{"formula": "tetragonal BaAg₂Ge₂", "sg": "No. 139", "case": "r2SCAN-relaxed structure", "xc": "r2SCAN+SOC", "average Fermi velocity [×10⁵ m/s]": 8.34}
{"formula": "Zr2PdSb3", "sg": "P-4m2", "case": "r2SCAN structure", "xc": "r2SCAN+SOC", "average Fermi velocity [×10⁵ m/s]": 5.94}
{"formula": "YRu3B2", "sg": "P6/mmm", "case": "r2SCAN structure", "xc": "DFT (r2SCAN)", "average Fermi velocity [×10⁵ m/s]": 4.59}
{"formula": "cubic Y₃InC", "sg": "No. 221", "case": "r2SCAN-relaxed structure", "xc": "DFT (PBEsol)", "remark": "its Fermi surface is small, so slight doping could change this greatly", "average Fermi velocity [×10⁵ m/s]": 2.03}
{"formula": "CaPtSi", "sg": "P21/c", "case": "r2SCAN structure, axes b < a < c", "xc": "hybrid DFT (HSE06)", "average Fermi velocity [×10⁵ m/s]": 5.99}
{"formula": "hexagonal Cu₃P", "sg": "No. 185", "case": "r2SCAN-relaxed structure", "xc": "LAK", "average Fermi velocity [×10⁵ m/s]": 5.95}
{"formula": "tetragonal AuPb₂", "sg": "No. 140", "case": "r2SCAN-relaxed structure", "xc": "hybrid DFT (HSE06)", "average Fermi velocity [×10⁵ m/s]": 11.2}
{"formula": "beta-LiAl", "case": "r2SCAN-relaxed structure", "xc": "LAK", "average Fermi velocity [×10⁵ m/s]": 5.18}